{"formula": "monoclinic Ni5O6", "sg": "C2/m", "xc": "r2SCAN+U", "conduction-band effective mass at 32° from the normal to the (001) plane [m₀]": 0.67, "m_e* along b [m₀]": 2.1, "electron effective mass at 32° from the a axis [m₀]": 5.4}
{"formula": "ZnVO3F", "sg": "P21/m", "xc": "r²SCAN", "m_e* along b [m₀]": 3.3, "electron mass 2° off the [10−1] direction [m₀]": 5.1, "electron effective mass along [101] [m₀]": 18}
{"formula": "monoclinic Ce2AlVO6", "sg": "P21/c", "xc": "r2SCAN+U", "effective mass of electrons at an angle of 15° to the crystallographic c axis [m₀]": 3.9, "effective electron mass at 15° to the a* axis [m₀]": 7.8, "m_e* along b [m₀]": 12}
{"formula": "monoclinic Rb3KU2Te6", "sg": "C2/m", "xc": "r2SCAN+rVV10", "m_e* along b [m₀]": 3.2}